DFT results

[r2SCAN+U] Ti2O3 (C2/c): formation energy from the elements = -3.13 eV/atom [experiment: Ti2O3 (β, R-3c): formation enthalpy -1520.9 kJ/mol (298 K)]